Computed values

skippenite (Bi2TeSe2) in R-3m | r2SCAN+D4 | misfit strain for the best simple symmetry-preserving match to hexagonal BN(0001) 2.06 %